Simulation summary

We ran HSE06 on r2SCAN geometries on a Ga atom (neighbours O at 1.81, 1.87 and 1.88 Å; H at 1.62 Å; nearest metal Zn at 2.83 Å; 1.62 Å from the defect) at an O vacancy holding one H (charge 0; as H on metal; the missing O was bonded to 2 In and 1 Ga; nearest metals Ga at 1.7 Å, In at 2.3 Å, In at 3.3 Å, Ga at 3.5 Å and Zn at 3.7 Å) in a-InGaZnO4 model prepared by cooling at 270 K/ps (remark: not checked against measurements; a learned potential made the glass; this method's Ga and In couplings were 30 to 70% too small in two measured radicals; the isotropic part lacks core polarization; this form is never the stable one in HSE06) and found that its isotropic ⁶⁹Ga hyperfine coupling is 55.7 MHz, its principal ⁶⁹Ga hyperfine value (smallest in size) is 52.8 MHz, its principal ⁶⁹Ga hyperfine value (middle in size) is 53.1 MHz and its principal ⁶⁹Ga hyperfine value (largest in size) is 61.2 MHz.
When a Ga atom (neighbours O at 1.80, 1.85 and 1.87 Å; nearest metal Ga at 2.74 Å; 1.58 Å from the defect) at an O vacancy (charge +1; the missing O was bonded to 3 Ga and 1 Zn; nearest metals Ga at 1.6 Å, Ga at 1.9 Å, Zn at 2.6 Å, Ga at 2.8 Å and Ga at 3.6 Å) in Ga-Zn-O in the amorphous phase (Ga:Zn at. ratio 5:1) is calculated with LAK on r2SCAN geometries (remark: not checked against measurements; a learned potential made the glass; the isotropic part lacks core polarization; this form is never the stable one in HSE06), the isotropic ⁶⁹Ga hyperfine coupling is 648 MHz, the principal ⁶⁹Ga hyperfine value (smallest in size) is 588 MHz, the principal ⁶⁹Ga hyperfine value (middle in size) is 596 MHz and the principal ⁶⁹Ga hyperfine value (largest in size) is 762 MHz.
We ran r2SCAN on a Ga atom (neighbours O at 1.81, 1.86, 1.88 and 1.91 Å; nearest metal Zn at 2.84 Å; 4.48 Å from the defect) at an O vacancy (charge +1; the missing O was bonded to 2 Ga and 1 Zn; nearest metals Ga at 1.7 Å, Zn at 1.9 Å, Zn at 2.5 Å, Ga at 3.2 Å and Zn at 3.6 Å) in Ga-Zn-O in the amorphous phase (Ga:Zn at. ratio 1:2) (remark: not checked against measurements; a learned potential made the glass; this method's Ga and In couplings were 30 to 70% too small in two measured radicals; the isotropic part lacks core polarization; this form is never the stable one in HSE06) and found that its isotropic ⁶⁹Ga hyperfine coupling is 40.6 MHz, its principal ⁶⁹Ga hyperfine value (smallest in size) is 38.8 MHz, its principal ⁶⁹Ga hyperfine value (middle in size) is 39.2 MHz and its principal ⁶⁹Ga hyperfine value (largest in size) is 43.8 MHz.
We ran HSE06 on r2SCAN geometries on a Ga atom (neighbours O at 1.83, 1.84 and 1.90 Å; H at 1.79 Å; nearest metal Ga at 2.97 Å; 1.79 Å from the defect) with the most spin in its sphere at an O vacancy holding two H (charge +1; as H2; the missing O was bonded to 4 Ga; nearest metals Ga at 1.9 Å, Ga at 2.2 Å, Ga at 2.3 Å, Ga at 2.3 Å and Ga at 3.3 Å) in In-Ga-O in the amorphous phase (In:Ga at. ratio 1:2) (remark: not checked against measurements; a learned potential made the glass; this method's Ga and In couplings were 30 to 70% too small in two measured radicals; the isotropic part lacks core polarization; this form is never the stable one in HSE06) and found that its isotropic ⁶⁹Ga hyperfine coupling is 1757 MHz, its principal ⁶⁹Ga hyperfine value (smallest in size) is 1689 MHz, its principal ⁶⁹Ga hyperfine value (middle in size) is 1692 MHz and its principal ⁶⁹Ga hyperfine value (largest in size) is 1890 MHz.